Simulation summary

Formula	Symmetry	System	Method	Mean nearest-neighbor separation [Å]	Slab thickness d between the centres of the outermost atoms [Å]	Shortest interatomic contact [Å]
Pd6Ge2S(10-10) surface	No. 189	6.0 Å film	r2SCAN meta-GGA	2.490	4.469	2.468